Computed values

Within r²SCAN+rVV10, amorphous silicon aluminum oxynitride (Si₀.₅₉Al₀.₄₁O₀.₇₃₅N₀.₇₀₆) (remark: a learned potential made the glass) is found to have a harmonic heat capacity (100 K) of 0.204 J/(g K), a harmonic heat capacity (150 K) of 0.363 J/(g K), a harmonic heat capacity (200 K) of 0.506 J/(g K), a harmonic heat capacity (250 K) of 0.629 J/(g K), a harmonic heat capacity (300 K) of 0.731 J/(g K) and a harmonic heat capacity (400 K) of 0.882 J/(g K).
a-In₀.₈₈Al₀.₀₆Si₀.₀₆Ox was studied in r²SCAN+rVV10 (remark: a learned potential made the glass), where its harmonic heat capacity (100 K) equals 0.170 J/(g K), its harmonic heat capacity (150 K) equals 0.246 J/(g K), its harmonic heat capacity (200 K) equals 0.305 J/(g K), its harmonic heat capacity (250 K) equals 0.347 J/(g K), its harmonic heat capacity (300 K) equals 0.379 J/(g K) and its harmonic heat capacity (400 K) equals 0.418 J/(g K).
amorphous hafnium lanthanum scandium oxynitride (Hf₀.₅₁La₀.₂₉Sc₀.₂O₁.₂₉₈N₀.₃₀₅) was studied in r²SCAN+rVV10 (remark: a learned potential made the glass), where its harmonic heat capacity (100 K) equals 0.137 J/(g K), its harmonic heat capacity (150 K) equals 0.200 J/(g K), its harmonic heat capacity (200 K) equals 0.248 J/(g K), its harmonic heat capacity (250 K) equals 0.283 J/(g K), its harmonic heat capacity (300 K) equals 0.308 J/(g K) and its harmonic heat capacity (400 K) equals 0.339 J/(g K).
a-SnInOx (Sn:In = 71:29) was studied in r²SCAN+rVV10 (remark: a learned potential made the glass), where its harmonic heat capacity (500 K) equals 0.433 J/(g K) and its harmonic heat capacity (600 K) equals 0.447 J/(g K).
Within r²SCAN+rVV10, a-Zn₀.₃₆Sn₀.₃₁In₀.₂W₀.₁₃O₁.₆₇ (remark: a learned potential made the glass) is found to have a harmonic heat capacity (500 K) of 0.446 J/(g K) and a harmonic heat capacity (600 K) of 0.460 J/(g K).
amorphous Hf51Sc49 oxide was studied in r²SCAN+rVV10 (remark: a learned potential made the glass), where its harmonic heat capacity (500 K) equals 0.436 J/(g K) and its harmonic heat capacity (600 K) equals 0.450 J/(g K).
Within r²SCAN+rVV10, a-SiCNH (atomic ratio Si:C:N:H = 24:31:28:17, 2.138 g/cm3) (remark: a learned potential made the glass) is found to have a harmonic heat capacity (500 K) of 1.17 J/(g K) and a harmonic heat capacity (600 K) of 1.28 J/(g K).
a-Hf₀.₆Si₀.₂₁Al₀.₁₉O₁.₉₁ was studied in r²SCAN+rVV10 (remark: a learned potential made the glass), where its harmonic heat capacity (100 K) equals 0.135 J/(g K), its harmonic heat capacity (150 K) equals 0.205 J/(g K), its harmonic heat capacity (200 K) equals 0.262 J/(g K), its harmonic heat capacity (250 K) equals 0.307 J/(g K), its harmonic heat capacity (300 K) equals 0.341 J/(g K) and its harmonic heat capacity (400 K) equals 0.389 J/(g K).